r²SCAN run on Al in bcc Mo (at the Σ13 (431)[-111] STGB), segregant areal density 0.99 nm^-2 (remark: this method missed its lab check) finished: segregation energy from its most stable site in bulk Mo (negative if bound) (most stable site) = -0.15 eV